{"compound": "MoFe4", "space_group": "No. 2", "method": "r²SCAN", "remark": "doubtful", "cell volume per atom [Å³/atom]": 12.4}
{"compound": "In5AlAs3Sb3", "space_group": "Amm2", "system": "Se substituting for As (next to 6 In), 1 in 12", "method": "LDA", "density of states N(E) averaged over approximately E_F ± 0.4 eV [states/eV per atom]": 0.366}
{"compound": "Rh3Cu", "space_group": "P-6m2", "system": "(11-20) surface, 6.7 Å film", "method": "r²SCAN", "mean nearest-neighbour (NN) spacing [Å]": 2.544, "slab thickness between the outermost nuclei [Å]": 5.134, "min. internuclear distance [Å]": 2.457}
{"compound": "tetragonal MnRh2Sb", "system": "(100) surface, 4.1 Å thin film", "method": "r²SCAN", "E_surf [J/m²]": 1.46}
{"compound": "In5Ga3Te2Se6", "space_group": "No. 156", "system": "neutral Ga antisite on the In site (site 5 of 5), 48-atom cell, chemical potentials of the pure elements", "method": "LDA", "remark": "doubtful: it includes the strain energy of another functional's geometry", "E_f [eV]": 0.00}
{"compound": "V6IrGe", "space_group": "Pm-3", "system": "neutral V-on-Ge antisite, 32-atom cell", "method": "MVS", "density of states N(E) averaged over approximately E_F ± 0.4 eV [states/eV per atom]": 0.890}
{"compound": "Ba4PtPdBr2", "space_group": "No. 10", "system": "neutral Pt vacancy, 32 atoms per supercell", "method": "N12", "density of states N(E) averaged over approximately E_F ± 0.4 eV [states/eV per atom]": 0.559}
{"compound": "Sn4TeS7", "system": "neutral Sn vacancy (next to 6 S) in a sheet, 36 atoms per supercell", "method": "r²SCAN", "z_max − z_min of the atomic positions [Å]": 4.031, "mean outward relaxation of the nearest neighbours around the defect [Å]": -0.249, "max. displacement of host atoms [Å]": 0.842}
{"compound": "Lu3NbO7", "space_group": "Cmcm", "method": "r²SCAN", "ΔH_f [eV per atom]": -3.61}
{"compound": "ilmenite-type CuVO3", "space_group": "No. 148", "system": "Y-for-vanadium substitution, 1 out of 8", "method": "HSE06", "remark": "doubtful", "calculated maximum bandgap in the neighbourhood of the Fermi energy [eV]": 0.410}
{"compound": "ZrNi2Si2", "space_group": "No. 129", "system": "(100) surface, 7.6 Å thin film", "method": "WC", "density of states N(E) averaged over approximately E_F ± 0.2 eV [states/eV per atom]": 0.603}
{"compound": "BeZn3Se4", "space_group": "No. 215", "system": "S-for-Se substitution, 1 out of 16", "method": "r²SCAN", "unit-cell parameter a [Å]": 5.522, "average nearest-neighbor distance at the 4-coordinate dopant site [Å]": 2.304, "per-atom volume change ΔV/V_0 [%]": -0.953}
{"compound": "WMo2S5Te", "system": "neutral S vacancy (site 5 of 5) in a sheet, 27 atoms per supercell", "method": "HSE06", "calculated maximum bandgap in the neighbourhood of the Fermi energy [eV]": 1.442, "calculated highest occupied to lowest unoccupied eigenvalue gap [eV]": 1.442}
{"compound": "Hf3TiN4", "space_group": "No. 12", "system": "neutral N vacancy (site 4 of 5), 48-atom cell, chemical potentials of the pure elements", "method": "PET-OMat-S (machine-learned potential)", "E_f [eV]": 3.38}
{"compound": "BaMgAl2Si", "space_group": "No. 44", "system": "neutral Ba vacancy, 25 atoms per supercell", "method": "LDA", "density of states N(E) averaged over approximately E_F ± 0.4 eV [states/eV per atom]": 0.329}
{"compound": "LiScPdGe", "space_group": "No. 216", "system": "(110) surface, 6.6 Å thin film", "method": "PBEsol", "E_surf [J/m²]": 1.32}
{"compound": "Sc6RhAs2", "space_group": "No. 189", "system": "(10-10) surface, 19.0 Å thin film", "method": "r²SCAN", "E_vac − E_F [eV]": 2.94}
{"compound": "Sr2Pt3PdAl4", "space_group": "No. 115", "system": "neutral Al vacancy (site 1 of 3), 30 atoms per supercell", "method": "r²SCAN", "density of states N(E) averaged over approximately E_F ± 0.4 eV [states/eV per atom]": 0.438}
{"compound": "CsCl-type VTc", "system": "(110) surface, 8.5 Å thin film", "method": "HSE12s", "density of states N(E) averaged over approximately E_F ± 0.2 eV [states/eV per atom]": 0.535}
{"compound": "InGaBAs3", "space_group": "No. 44", "system": "Al-for-In substitution, 1 out of 5", "method": "MACE-MPA-0 (machine-learned potential)", "energy of substitution [eV]": -0.64}
{"compound": "CdHg4STe4", "space_group": "No. 44", "system": "(100) surface, 6.8 Å thin film", "method": "HSE06", "E_vac − E_CBM [eV]": 3.92}
{"compound": "Mg3Au2In4", "space_group": "No. 12", "method": "PBEsol", "mean In–neighbor distance (4 nearest neighbors) [Å]": 2.896}
{"compound": "SrZn2", "space_group": "No. 194", "system": "(10-10) surface, 5.0 Å thin film", "method": "HSE06", "remark": "doubtful", "density of states N(E) averaged over approximately E_F ± 0.2 eV [states/eV per atom]": 0.393}
{"compound": "Ti2WRu", "space_group": "No. 123", "system": "Pd-for-Ru substitution, 25% Pd doping", "method": "r²SCAN", "unit-cell parameter a [Å]": 3.109, "unit cell dimension c [Å]": 6.312, "average nearest-neighbor distance at the 8-coordinate dopant site [Å]": 2.719, "per-atom volume change ΔV/V_0 [%]": 0.809}
{"compound": "RhIn2", "space_group": "P4/mmm", "system": "Ru substituting for Rh, 1 in 8", "method": "r²SCAN", "density of states N(E) averaged over approximately E_F ± 0.4 eV [states/eV per atom]": 0.455}
{"compound": "Na5NpO6", "space_group": "No. 12", "system": "Cl-for-O substitution (site 1 of 2), 1 out of 18", "method": "r2SCAN-L", "total spin magnetic moment of the cell [μB]": 0.999, "highest spin magnetic moment among all atomic sites [μB]": 1.061}
{"compound": "scandium monogermanide", "space_group": "No. 11", "method": "PET-OMat-S (machine-learned potential)", "cell volume per atom [Å³/atom]": 19.4}
{"compound": "FrRb4H5", "space_group": "No. 71", "method": "HSE06", "unit-cell parameter a [Å]": 4.322, "unit cell dimension b [Å]": 6.166, "unit cell dimension c [Å]": 21.69}
{"compound": "Cs2LiMnH6", "space_group": "No. 164", "system": "O-for-H substitution, 5.56% O doping", "method": "HSE06", "calculated highest occupied to lowest unoccupied eigenvalue gap [eV]": 2.060, "total spin magnetic moment of the cell [μB]": 7, "highest spin magnetic moment among all atomic sites [μB]": 2.312}
{"compound": "Hf4InSn", "space_group": "No. 124", "system": "(101) surface, 6.5 Å thin film", "method": "PBEsol", "density of states N(E) averaged over approximately E_F ± 0.2 eV [states/eV per atom]": 1.008}
{"compound": "Sc2ZnN", "space_group": "No. 63", "system": "(001) surface, 6.6 Å thin film", "method": "r²SCAN", "E_surf [J/m²]": 1.48}
{"compound": "Sn2SSe3", "space_group": "Pmn21", "system": "sheet, 2 layers", "method": "HSE06+D3", "remark": "doubtful", "ionization potential (IP) [eV]": 6.51}